| Formula | Case | Method | Remark | E<sub>B</sub> for F relative to F_i 4.7 Å into a-Si<sub>3</sub>N<sub>4</sub> (E<sub>F</sub> at Al<sub>0.25</sub>Ga<sub>0.75</sub>N VBM, E<sub>B</sub> > 0 bound) [eV] |
|---|---|---|---|---|
| an N dangling bond (backed by two Si and one Al) with added F near the interface of Si3N4 on the polar faces of Al0.25Ga0.75N | 1.1 Å into the amorphous Si3N4 from interface 1, the metal face, (0001), of Al0.25Ga0.75N against Si3N4 | r2SCAN | one site in one model; the carrier is trapped on other atoms nearby; the site was built around H, so may be tight; a lower structure may be missing; a nearby site is lower; a lower state of another sort isn't counted; not checked against measurements | -0.30 |